Simulation summary

Au5Cu in P-62m, neutral Au vacancy (next to 10 Au and 2 Cu), 36-atom cell
functional: N12
DOS within ~0.4 eV of E$_{F}$: 0.319 states/eV per atom

CNTa$_{4}$ in C2/m, No. 12, (010) facet, 4.6 Å thick layer
functional: PBEsol
surface energy per unit area: 3.38 J/m²

GeMo$_{4}$Si$_{2}$V in C2/c, No. 15
functional: r2SCAN
DOS within ~0.4 eV of E$_{F}$: 0.551 states/eV per atom

barium hafnium sulfide in Cmcm, No. 63
functional: HSE06
computed E$_{g}$ (direct): 1.211 eV